compound  space group  case  method  remark  result  observed
tetragonal Li4 N2 Sr1  I4_1/amd, no. 141  (001) biaxial strain, ε = -1%  PET-MAD-S 1.6+D3(BJ) (machine-learned potential)  -  strain energy 1.122 meV per atom; mean in-plane stress σ∥ (positive = tensile) -1.350 GPa  -
Mo3 Sn1 Te8  -  2D sheet, +2.4% in-plane biaxial strain  PBE  -  density of electronic states g(E) within roughly 0.2 eV on either side of the Fermi level 0.488 states/eV per atom  -
tetragonal Al8 Dy1 V4  I4/mmm, no. 139  -  PBE  -  lattice constant a 9.092 Å; cell length c 5.228 Å  -
rhombohedral Sn  R-3, no. 148  -  PBE  -  mass per unit volume 6.130 g/cm3; average nearest-neighbor distance 2.904 Å; lattice constant a 11.51 Å; cell length c 6.728 Å; d_min(Sn–any atom) 2.904 Å  Sn (white, I41/amd): density = 7298 kg/m³ (293 K)
hexagonal Al1 N1  P-6m2, no. 187  starting from the WC-type structure  LDA  doubtful: it includes the strain energy of another functional's geometry  total energy with respect to the P-6m2 structure 276.4 meV per atom  -
hexagonal Co2 Ge2 Pd1 Ru1  P-6m2, no. 187  -  PBEsol  -  density of electronic states g(E) within roughly 0.2 eV on either side of the Fermi level 1.314 states/eV per atom; spin polarization near the Fermi level -49.08 %; largest on-site spin moment 1.094 μ_B  -
GaAlSb2  R3m  +2% biaxial strain in the (0001) plane  PBEsol  -  lattice strain Δd/d0 of the (0001) planes -1.057 %  -
orthorhombic Ge3 Mo2 Si5 Ta2  Amm2, no. 38  -  PBEsol  -  V/N 14 A^3/atom  -